DFT (r2SCAN) gives CaCo2SiAs in I4mm a bulk resistivity times mean free path along the axis where the product is largest of 18.5 ×10⁻¹⁶ Ω m².
r2SCAN+rVV10 gives monoclinic La8P4Se3 in C2/m, monoclinic a bulk resistivity times mean free path along the axis where the product is largest of 31.4 ×10⁻¹⁶ Ω m².
DFT (r2SCAN) predicts that orthorhombic YNi4Zn in Cmmm, orthorhombic has a bulk resistivity times mean free path along the axis where the product is largest of 12.2 ×10⁻¹⁶ Ω m².
DFT (r2SCAN) gives ScMg2CSb in P4/mmm a bulk resistivity times mean free path along the axis where the product is largest of 90.9 ×10⁻¹⁶ Ω m².
DFT (r2SCAN) predicts that triclinic Pd13Se2 in P-1, triclinic has a bulk resistivity times mean free path along the axis where the product is largest of 19.5 ×10⁻¹⁶ Ω m².
DFT (r2SCAN) predicts that monoclinic Hf3BSe3 in P21/m, monoclinic has a bulk resistivity times mean free path along the axis where the product is largest of 106 ×10⁻¹⁶ Ω m².
DFT (r2SCAN) gives tetragonal Sc2Ir5AlB2 in P4/mbm, tetragonal a bulk resistivity times mean free path along the axis where the product is largest of 314 ×10⁻¹⁶ Ω m².
DFT (r2SCAN) predicts that tetragonal ordered Hf0.5Ti0.5SiAs in P4mm, tetragonal has a bulk resistivity times mean free path along the axis where the product is largest of 47.9 ×10⁻¹⁶ Ω m².
DFT (r2SCAN) predicts that orthorhombic Ti6NbBi in Amm2, orthorhombic has a bulk resistivity times mean free path along the axis where the product is largest of 77.5 ×10⁻¹⁶ Ω m².
DFT (r2SCAN) gives orthorhombic BaRhAl4 in Pmma, orthorhombic a bulk resistivity times mean free path along the axis where the product is largest of 29.2 ×10⁻¹⁶ Ω m².
DFT (r2SCAN) predicts that tetragonal ZrVGe in P4/nmm, tetragonal has a bulk resistivity times mean free path along the axis where the product is largest of 48.9 ×10⁻¹⁶ Ω m².
DFT (r2SCAN) predicts that orthorhombic HfFeAl in Amm2, orthorhombic has a bulk resistivity times mean free path along the axis where the product is largest of 63.5 ×10⁻¹⁶ Ω m².
DFT (r2SCAN) predicts that orthorhombic Zr2NiPt in Amm2, orthorhombic has a bulk resistivity times mean free path along the axis where the product is largest of 22.3 ×10⁻¹⁶ Ω m².
DFT (r2SCAN) gives NiAs-type AlAs in P63/mmc a bulk resistivity times mean free path along the axis where the product is largest of 37.3 ×10⁻¹⁶ Ω m².
DFT (r2SCAN) predicts that orthorhombic NiCu5Zn2 in Pbam, orthorhombic has a bulk resistivity times mean free path along the axis where the product is largest of 11.3 ×10⁻¹⁶ Ω m².
DFT (r2SCAN) predicts that hexagonal Co12Zn2P7 in P-6, hexagonal has a bulk resistivity times mean free path along the axis where the product is largest of 52.3 ×10⁻¹⁶ Ω m² and a transport spin polarization of 51 %.